Simulation summary

Calculations on atomic N adsorbed on α-cristobalite SiO2(101) with 4.9 Si-CH3 per nm² (surface coverage 0.61 /nm²) with ωB97M-V//r²SCAN+rVV10 (remark: not checked against measurements; at best metastable, as a reacted form is lower in r2SCAN+rVV10) yield a binding energy to the surface (negative if bound) of -0.10 eV and an adsorption energy per half N$_2$ molecule consumed, free N$_2$ as reference of 4.91 eV.

With RPBE-D3//r²SCAN+rVV10, we obtain for N2H4 adsorbed on amorphous Si3N4 with 4.3 NH2 and 4.3 NH per nm² (coverage 0.86 per nm², intact) (remark: not checked against measurements; one small patch, and a learned potential made the glass; the surface is metastable, as it has a lower form) a binding energy to the surface (negative if bound) of -0.77 eV.